DFT results

Within rev-vdW-DF2//r²SCAN+rVV10, the reaction Cl* + H* → HCl(g) (recombinative desorption) at two neighbouring top atoms (Ga-Cl and Ga-H) on otherwise H-covered GaN(0001) (H on three top atoms in four, 1.05 nm² cell) (remark: not checked against measurements) is found to have a reaction energy with products at infinite separation of 3.31 eV. Within r²SCAN+rVV10//rev-vdW-DF2, the reaction NH3* + Cl* → NH2* + HCl* on Ni/Si-terminated NiSi(010) (axes b < a < c) (remark: not checked against measurements) is found to have an energy change of the surface reaction, each species adsorbed on its own of 1.42 eV.